DFT results

Calculations on TiSn2GeO8 (P-1) with SCAN (remark: doubtful: it includes the strain energy of another functional's geometry) yield a ΔH_mix relative to Sn3GeO8 (C2/m) and Ti3GeO8 (C2/m) of 11.00 meV per atom.